First-principles data

Crystal & Space group & System & Functional & Resistivity at 300 K of a square wire 8 nm wide in r2SCAN, with any correction for spin-orbit coupling [μΩ cm] \\
\hline
Ga1 Ni1 & P6/mmm, hexagonal & spin-orbit: if heavy & r2SCAN & 6.5 \\
ZrNbB2S & P3m1 & spin-orbit: if heavy & r2SCAN & 29.8 \\